First-principles data

| formula | space group | case | functional | remark | result |
|---|---|---|---|---|---|
| GeHfO8SnZr | #82 | neutral interstitial H atom (H_i), 24-atom supercell | DFT (PBEsol) | - | displacement d_max of the most displaced host atom 0.176 Å |
| hcp hafnium metal | #194 | (10-10) surface, 11.1 Å thin film | r2SCAN meta-GGA | doubtful: it includes the strain energy of another functional's geometry | γ_surf 2.10 J m⁻² |